{"compound": "a-InGaZnO4 obtained at a quenching rate of 3 K ps⁻¹", "system": "O atom (neighbours Zn at 2.13 Å (which has 4 O), In at 2.16 Å (5 O), In at 2.16 Å (4 O), In at 2.28 Å (5 O); 2.83 Å from the defect) at an O vacancy (charge +2; the missing O was bonded to 3 In; nearest metals In at 2.2 Å, In at 2.3 Å, In at 2.4 Å, Zn at 2.8 Å and Ga at 3.4 Å)", "method": "r2SCAN", "remark": "such values missed their lab check; a learned potential made the glass; includes a lasting rearrangement of the glass", "C_Q (e²qQ/h) of ¹⁷O [MHz]": -3.30, "quadrupole asymmetry parameter η": 0.86}